Computed values

## dissociation of adsorbed SiBr3N(CH3)2 into adsorbed N(CH3)2 and SiBr3 on Si-terminated C49 TiSi2(021) (lattice parameters a < c < b)
RPBE//rev-vdW-DF2 results
remark: only an estimate, as no saddle converged
transition-state energy relative to the gas-phase reactant: 1.92 eV